Computed values

Formula  Case  Theory  Remark  Average Bader charge of Ba [e]  Average Bader charge of Hf [e]  Average Bader charge of O [e]
tetragonal P42/nmc HfO2 with Ba substituting 3.12% of the cation sites and charge-compensating vacancies on 1.56% of the O sites  epitaxial constraint: polar phase (111), biaxial strain -1%, orientation of lowest energy for this phase, 1 SQS, Hf31BaO63  r2SCAN+rVV10  the tetragonal cell is distorted, and is tetragonal only on average  1.54  2.73  -1.37